Calculated properties

compound & system & functional & remark & result \\
\hline
indium gallium oxide (amorphous, 2 In per 1 Ga) & In atom (bonded to 5 O and 1 H; to 6 O without the defect; 1.96 Å from the defect) at an O vacancy holding two H (charge 0; as two H on metals; the missing O was bonded to 3 In and 1 Ga; nearest metals Ga at 1.9 Å, In at 2.2 Å, In at 2.3 Å, In at 2.5 Å and In at 3.4 Å) & LAK on r2SCAN geometries & such values missed their lab check, which had only other elements; a learned potential made the glass & quadrupole coupling C_Q of ¹¹⁵In -213 MHz \\
amorphous oxide with a metal composition of In:Ga:Zn = 2:1:1 & In atom (bonded to 5 O; 2.89 Å from the defect) at interstitial H (charge +1; as a hydroxyl; nearest metals In at 2.6 Å, In at 2.8 Å, Ga at 2.8 Å, In at 2.9 Å and Ga at 3.1 Å) & HSE06 on r2SCAN geometries & such values missed their lab check, which had only other elements; a learned potential made the glass & quadrupole coupling C_Q of ¹¹⁵In 63 MHz \\
amorphous InGaZnO$_{4}$ quenched at 3 K/ps & In atom (bonded to 6 O; to 5 O without the defect; 3.48 Å from the defect) at interstitial H (charge -1; as H on metal; nearest metals Zn at 1.6 Å, Zn at 1.8 Å, Ga at 3.0 Å, Zn at 3.4 Å and Zn at 3.4 Å) & HSE06 on r2SCAN geometries & such values missed their lab check, which had only other elements; a learned potential made the glass; usually not the lowest form at this charge; includes a lasting rearrangement of the glass & quadrupole coupling C_Q of ¹¹⁵In 276 MHz \\
non-crystalline In$_{2}$O$_{3}$ & In atom (bonded to 6 O; 2.66 Å from the defect) (the higher in coupling of 2 such) at an O vacancy holding two H (charge +2; as one H on metal and a hydroxyl; the missing O was bonded to 4 In; nearest metals In at 2.0 Å, In at 2.3 Å, In at 2.4 Å, In at 3.0 Å and In at 3.7 Å) & HSE06 on r2SCAN geometries & such values missed their lab check, which had only other elements; a learned potential made the glass & quadrupole coupling C_Q of ¹¹⁵In 227 MHz \\
amorphous oxide with a metal composition of In:Ga:Zn = 3:1:2 & In atom (bonded to 5 O; 2.86 Å from the defect) at interstitial H (charge +1; as a hydroxyl; nearest metals Zn at 2.3 Å, Zn at 2.3 Å, In at 2.6 Å, In at 2.9 Å and In at 3.0 Å) & DFT (r2SCAN) & such values missed their lab check, which had only other elements; a learned potential made the glass & quadrupole coupling C_Q of ¹¹⁵In -240 MHz; field-gradient asymmetry η 0.89 \\
amorphous oxide with a metal composition of In:Ga:Zn = 1:1:2 & In atom (bonded to 6 O at 2.07 to 2.41 Å), defect-free, melt-quenched sample 3 & LAK on r2SCAN geometries & such values missed their lab check, which had only other elements; a learned potential made the glass & quadrupole coupling C_Q of ¹¹⁵In 297 MHz \\
amorphous oxide with a metal composition of In:Ga:Zn = 4:2:3 & In atom (bonded to 5 O at 2.05 to 2.19 Å), defect-free, melt-quenched sample 5 & HSE06 on r2SCAN geometries & such values missed their lab check, which had only other elements; a learned potential made the glass & quadrupole coupling C_Q of ¹¹⁵In 198 MHz \\
indium gallium oxide (amorphous, 1 In per 1 Ga) & In atom (bonded to 5 O; 3.86 Å from the defect) at interstitial H (charge -1; as a hydroxyl; nearest metals Ga at 2.5 Å, In at 2.6 Å, Ga at 2.8 Å, In at 3.2 Å and In at 3.3 Å) & LAK on r2SCAN geometries & such values missed their lab check, which had only other elements; a learned potential made the glass; metals trap two of the electrons, and in HSE06 such forms are almost never as stable as charge +1 & quadrupole coupling C_Q of ¹¹⁵In 281 MHz \\
indium gallium oxide (amorphous, 3 In per 1 Ga) & In atom (bonded to 7 O at 2.11 to 2.60 Å), defect-free, melt-quenched sample 1 & LAK on r2SCAN geometries & such values missed their lab check, which had only other elements; a learned potential made the glass & quadrupole coupling C_Q of ¹¹⁵In -159 MHz \\
indium zinc oxide (amorphous, 1 In per 3 Zn) & In atom (bonded to 5 O at 2.12 to 2.29 Å), defect-free, melt-quenched sample 2 & HSE06 on r2SCAN geometries & such values missed their lab check, which had only other elements; a learned potential made the glass & quadrupole coupling C_Q of ¹¹⁵In 285 MHz \\
indium zinc oxide (amorphous, 1 In per 1 Zn) & In atom (bonded to 5 O; 3.06 Å from the defect) at an O vacancy holding one H (charge -1; as H on metal; the missing O was bonded to 2 In and 1 Zn; nearest metals In at 1.9 Å, Zn at 2.1 Å, In at 2.2 Å, In at 3.2 Å and Zn at 3.6 Å) & HSE06 on r2SCAN geometries & such values missed their lab check, which had only other elements; a learned potential made the glass; the structure isn't a minimum in HSE06; it may ionize in a larger cell; metals trap two of the electrons, and in HSE06 such forms are almost never as stable as charge +1 & quadrupole coupling C_Q of ¹¹⁵In -242 MHz \\
amorphous oxide with a metal composition of In:Ga:Zn = 3:2:1 & In atom (bonded to 5 O; 2.58 Å from the defect) at interstitial H (charge +1; as a hydroxyl; nearest metals Ga at 2.4 Å, In at 2.6 Å, Zn at 2.6 Å, Ga at 2.8 Å and In at 3.1 Å) & DFT (r2SCAN) & such values missed their lab check, which had only other elements; a learned potential made the glass; the sign means little, as η is near 1 & quadrupole coupling C_Q of ¹¹⁵In -146 MHz; field-gradient asymmetry η 0.95 \\
amorphous oxide with a metal composition of In:Ga:Zn = 2:2:1 & In atom (bonded to 4 O at 2.02 to 2.12 Å), defect-free, melt-quenched sample 4 & r2SCAN with semicore states & such values missed their lab check, which had only other elements; a learned potential made the glass & quadrupole coupling C_Q of ¹¹⁵In 264 MHz \\
amorphous oxide with a metal composition of In:Ga:Zn = 2:1:2 & In atom (bonded to 4 O and 1 H; to 5 O without the defect; 2.06 Å from the defect) at interstitial H (charge -1; as H on metal; nearest metals Zn at 1.6 Å, In at 2.1 Å, Zn at 2.5 Å, Ga at 2.5 Å and Zn at 3.2 Å) & DFT (r2SCAN) & such values missed their lab check, which had only other elements; a learned potential made the glass; usually not the lowest form at this charge; includes a lasting rearrangement of the glass & quadrupole coupling C_Q of ¹¹⁵In -185 MHz; field-gradient asymmetry η 0.67 \\
amorphous In-Ga-Zn oxide (In:Ga:Zn = 4:1:1) & In atom (bonded to 6 O at 2.06 to 2.36 Å), defect-free, quenched sample 3 & LAK on r2SCAN geometries & such values missed their lab check, which had only other elements; a learned potential made the glass & quadrupole coupling C_Q of ¹¹⁵In -168 MHz \\
amorphous oxide with a metal composition of In:Ga:Zn = 1:3:6 & In atom (bonded to 5 O; to 6 O without the defect; 2.02 Å from the defect) at an O vacancy (charge +2; the missing O was bonded to 2 In, 1 Ga and 1 Zn; nearest metals In at 2.0 Å, Zn at 2.2 Å, Ga at 2.3 Å, In at 2.7 Å and Zn at 3.3 Å) & HSE06 on r2SCAN geometries & such values missed their lab check, which had only other elements; a learned potential made the glass; includes a lasting rearrangement of the glass & quadrupole coupling C_Q of ¹¹⁵In -381 MHz \\
amorphous In-Ga-Zn oxide (In:Ga:Zn = 5:1:6) & In atom (bonded to 5 O at 2.10 to 2.24 Å), defect-free, quenched sample 1 & DFT (r2SCAN) & such values missed their lab check, which had only other elements; a learned potential made the glass & quadrupole coupling C_Q of ¹¹⁵In 322 MHz; field-gradient asymmetry η 0.47 \\
amorphous oxide with a metal composition of In:Ga:Zn = 3:1:1 & In atom (bonded to 6 O; 3.71 Å from the defect) at an O vacancy (charge 0; the missing O was bonded to 2 In, 1 Ga and 1 Zn; nearest metals In at 1.4 Å, Ga at 1.7 Å, Zn at 2.5 Å, In at 2.5 Å and In at 3.7 Å) & HSE06 on r2SCAN geometries & such values missed their lab check, which had only other elements; a learned potential made the glass & quadrupole coupling C_Q of ¹¹⁵In -221 MHz \\
amorphous oxide with a metal composition of In:Ga:Zn = 1:3:2 & In atom (bonded to 5 O; 3.88 Å from the defect) at interstitial H (charge -1; as H on metal; nearest metals Ga at 1.5 Å, Zn at 2.5 Å, In at 2.5 Å, Ga at 3.0 Å and Zn at 3.4 Å) & DFT (r2SCAN) & such values missed their lab check, which had only other elements; a learned potential made the glass; usually not the lowest form at this charge & quadrupole coupling C_Q of ¹¹⁵In 400 MHz; field-gradient asymmetry η 0.59 \\
amorphous oxide with a metal composition of In:Ga:Zn = 10:1:1 & In atom (bonded to 5 O; 3.93 Å from the defect) at an O vacancy holding two H (charge +2; as one H on metal and a hydroxyl; the missing O was bonded to 2 In, 1 Ga and 1 Zn; nearest metals In at 2.1 Å, Zn at 2.2 Å, In at 2.2 Å, Ga at 2.4 Å and Ga at 3.7 Å) & DFT (r2SCAN) & such values missed their lab check, which had only other elements; a learned potential made the glass & quadrupole coupling C_Q of ¹¹⁵In 183 MHz; field-gradient asymmetry η 0.45 \\